Simulation summary

Crystal & Case & Functional & Remark & Quadrupole coupling C_Q of ¹¹⁵In [MHz] \\
\hline
a-InGaZnO4 obtained at a quenching rate of 270 K ps⁻¹ & In atom (bonded to 5 O; 3.79 Å from the defect) at interstitial H (charge -1; as a hydroxyl; nearest metals Ga at 2.5 Å, Zn at 2.6 Å, Ga at 2.6 Å, In at 2.8 Å and Ga at 3.0 Å) & LAK on r2SCAN geometries & such values missed their lab check, which had only other elements; a learned potential made the glass; metals trap two of the electrons, and in HSE06 such forms are almost never as stable as charge +1; includes a lasting rearrangement of the glass & 387 \\